First-principles data

- low-density amorphous structure of InGaZnO4 at 5.53 grams per cubic centimetre, O atom (bonded to 1 Ga and 2 Zn; to 1 Ga and 3 Zn without the defect; 3.80 Å from the defect) at interstitial H (charge -1; as H on metal; nearest metals Zn at 1.8 Å, In at 1.9 Å, Zn at 2.5 Å, Ga at 2.8 Å and In at 3.1 Å): r²SCAN (remark: not checked against measurements; a learned potential made the glass; usually not the lowest form at this charge; without the cell's charged background, about 0.2 eV higher per unit of positive charge; with the core hole its sign may differ) initial-state O 1s core-level binding energy shift relative to the O average in the defect-free film 0.36 eV, O 1s binding energy shift without final-state effects, relative to the same atom in the absence of the defect -0.26 eV